W₂SnSeS₄Te (Cm) by rVV10 => enthalpy of mixing ΔH_mix from the Cm end members W₂SnS₅Te and W₂SnSe₅Te 13.94 meV/atom